DFT results

formula  space group  case  method  result
cubic CoFe  Pm-3m, No. 221  Rh_Fe center, 1/16 substitution  MS-PBEl  mean density of states in a window of roughly ±0.4 eV centred on EF 0.523 states/eV per atom; spin polarization P close to the Fermi level -44.87 %; total spin magnetic moment of the cell 72.17 μ_B; maximum atom-resolved spin moment 2.896 μ_B
monoclinic La4RhIn  C2/c, No. 15  -  DFT-HSE06  mean density of states in a window of roughly ±0.4 eV centred on EF 0.791 states/eV per atom